{"formula": "TiMnAu4", "sg": "C2/m", "xc": "r2SCAN", "remark": "without LO-TO splitting", "top zone-centre optical mode [cm⁻¹]": 230}
{"formula": "SrCu2SiS4", "sg": "I-42m", "case": "(001) plane strained biaxially by +3.6%, remaining dimensions unchanged", "xc": "PBEsol", "remark": "without LO-TO splitting", "top zone-centre optical mode [cm⁻¹]": 479}
{"formula": "CuGaSn", "sg": "Fmmm", "xc": "PET-OMat-S (machine-learned potential)", "remark": "without LO-TO splitting", "top zone-centre optical mode [cm⁻¹]": 182}
{"formula": "Na2HgSiSSe3", "sg": "Cm", "xc": "PBEsol", "remark": "without LO-TO splitting", "top zone-centre optical mode [cm⁻¹]": 500}
{"formula": "Ta3In3Al2", "sg": "P-62m", "xc": "HSE06", "remark": "without LO-TO splitting", "top zone-centre optical mode [cm⁻¹]": 336}
{"formula": "Li2GeO3", "sg": "Cmc21", "xc": "PBEsol", "remark": "without LO-TO splitting", "top zone-centre optical mode [cm⁻¹]": 782}
{"formula": "MnFe2", "sg": "Cmcm", "case": "(100) plane strained biaxially by +2.4%, remaining dimensions unchanged", "xc": "PET-OMat-S (machine-learned potential)", "remark": "without LO-TO splitting", "top zone-centre optical mode [cm⁻¹]": 249}
{"formula": "SrInAlGe2", "sg": "P3m1", "xc": "r2SCAN", "remark": "without LO-TO splitting", "top zone-centre optical mode [cm⁻¹]": 263}
{"formula": "Hf4Nb4AlIn", "sg": "Cmmm", "xc": "r2SCAN", "remark": "without LO-TO splitting", "top zone-centre optical mode [cm⁻¹]": 261}
{"formula": "HfZr2Au", "sg": "P4/mmm", "xc": "HISS", "remark": "without LO-TO splitting", "top zone-centre optical mode [cm⁻¹]": 179}
{"formula": "Rb2KTcO4", "sg": "I-4", "case": "at 10 GPa", "xc": "r2SCAN+D3(BJ)-ATM", "remark": "without LO-TO splitting", "top zone-centre optical mode [cm⁻¹]": 848}
{"formula": "chalcopyrite silver aluminum diselenide", "sg": "I-42d", "case": "uniaxially strained by +2% along [001]", "xc": "r2SCAN", "remark": "without LO-TO splitting", "top zone-centre optical mode [cm⁻¹]": 357}
{"formula": "AgRhGeS4", "sg": "Imma", "xc": "PBEsol", "remark": "without LO-TO splitting", "top zone-centre optical mode [cm⁻¹]": 410}
{"formula": "Mg2Cd3HgSe6", "sg": "P3m1", "xc": "PBEsol", "remark": "without LO-TO splitting", "top zone-centre optical mode [cm⁻¹]": 304}
{"formula": "TaNb2Sb3", "sg": "Imm2", "xc": "r2SCAN", "remark": "without LO-TO splitting", "top zone-centre optical mode [cm⁻¹]": 234}
{"formula": "NaLiSn2F6", "sg": "R3", "xc": "PBEsol", "remark": "without LO-TO splitting", "top zone-centre optical mode [cm⁻¹]": 423}
{"formula": "HgMgSe2", "sg": "Pmc21", "case": "under biaxial strain of +1.2% in the (001) plane", "xc": "r2SCAN", "remark": "without LO-TO splitting", "top zone-centre optical mode [cm⁻¹]": 275}
{"formula": "CdGa2Se2", "sg": "R-3m", "xc": "PET-OMat-S (machine-learned potential)", "remark": "without LO-TO splitting", "top zone-centre optical mode [cm⁻¹]": 293}
{"formula": "RuPd3", "sg": "Pm-3m", "xc": "r2SCAN", "remark": "without LO-TO splitting", "top zone-centre optical mode [cm⁻¹]": 221}
{"formula": "In2PdNi", "sg": "P4/mmm", "case": "keeping the Mg2PdNi lattice", "xc": "r2SCAN", "remark": "without LO-TO splitting", "top zone-centre optical mode [cm⁻¹]": 241}
{"formula": "Ta4NbW", "sg": "C2/m", "case": "(010) plane strained biaxially by +1.6%, remaining dimensions unchanged", "xc": "r2SCAN", "remark": "without LO-TO splitting", "top zone-centre optical mode [cm⁻¹]": 198}
{"formula": "ScPOTeSe2", "sg": "P1", "xc": "SevenNet-l3i5 (machine-learned potential)", "remark": "without LO-TO splitting", "top zone-centre optical mode [cm⁻¹]": 897}
{"formula": "Ga3AlN4", "sg": "R3m", "xc": "PBEsol", "remark": "without LO-TO splitting", "top zone-centre optical mode [cm⁻¹]": 763}
{"formula": "MgRh5", "sg": "R32", "case": "under biaxial strain of +2.4% in the (0001) plane", "xc": "PBEsol", "remark": "without LO-TO splitting", "top zone-centre optical mode [cm⁻¹]": 339}